DFT results

Q: What does r2SCAN meta-GGA give for Ni1 Pt2 Ru1 in #139?
A: The distance between the nearest nickel and ruthenium atoms is 2.68 Å and the d$_{NN}$(Pt–Pt) is 2.68 Å.